DFT results

Task: estimate the HISS result for O replacing a dangling-bond N atom whose back-bonds go to two Si and one Ga, near an interface of Si3N4 on polar GaN (Si3N4/GaN interface #1 (Ga-polar, (0001)), 1.4 Å on the amorphous Si3N4 side) (remark: one site in one model; the defect moves or rebonds away from this site; not checked against measurements).
Answer: passivation reaction energy (exothermic negative), exchanging atoms with O2 and N2 gas molecules, Fermi level at mid-gap of GaN -3.29 eV